[DFT-PBEsol] TiRh8 (I4/mmm), (110) surface, 22.8 Å film: workfunction = 4.98 eV
[optB88-vdW] BaZnBiSb (C2/m), neutral C interstitial, 32-atom cell: average DOS within approximately ±0.4 eV of the Fermi level = 0.250 states/eV per atom
[DFT-r2SCAN] Nb₃B₄ (C2/m), substitutional selenium on the boron site (Se_B) (9-fold site), 1 in 20: unit cell dimension a = 4.614 Å, unit cell dimension b = 14.18 Å, lattice constant c = 3.191 Å, avg. dopant–NN distance (2 neighbors) = 2.167 Å, volume change per atom = 2.999 %
[DFT-r2SCAN] Pb₃CdSn₃Te₇ (P1), neutral tellurium antisite on the tin site (Te_Sn) (site 3 of 3), 28-atom cell, from the pure elements: formation energy E_f = 1.24 eV
[HSE12] CoSn₄ (I4₁/acd), (110) face, 6.5 Å film: average DOS within approximately ±0.2 eV of the Fermi level = 0.437 states/eV per atom
[DFT-PBEsol] Ca₂Ag₇AuP₄ (Pm): calculated band gap = 0.00 eV
[DFT-PBEsol] WRu₅ (P6̄2m): B0 = 343 GPa
[DFT-PBEsol] Ba₃SrCa₂ (P4/mmm), (110) face, 6.6 Å film: average DOS within approximately ±0.2 eV of the Fermi level = 1.388 states/eV per atom
[DFT-r2SCAN] MnFePd₃Ni₃ (P4mm), neutral palladium antisite on the iron site (Pd_Fe), 32-atom cell: average DOS within approximately ±0.4 eV of the Fermi level = 0.658 states/eV per atom, spin polarization near the Fermi level = -52.73 %, total spin magnetic moment of the cell = 37.9 Bohr magnetons, highest spin moment of any atom = 4.112 Bohr magnetons
[DFT-PBEsol] MnFe (R3̄m), (112̄0) face, 6.1 Å film (remark: doubtful: the cells may be in different spin or electronic states, so their differences needn't come from the stated change): average DOS within approximately ±0.2 eV of the Fermi level = 1.256 states/eV per atom, spin polarization near the Fermi level = -6.72 %, highest spin moment of any atom = 2.827 Bohr magnetons
[PBEsol+DMFT] MnNi₃Ga₂ (P3̄m1): largest lasting magnetic moment of any d shell in the paramagnetic regime = 3.428 Bohr magnetons, largest instantaneous d-shell moment m_inst = 3.600 Bohr magnetons
[DFT-PBEsol] Sr₃Pt₄Ga₇ (P1̄), neutral platinum vacancy (V_Pt) (5-fold site), 28-atom cell: average DOS within approximately ±0.4 eV of the Fermi level = 0.439 states/eV per atom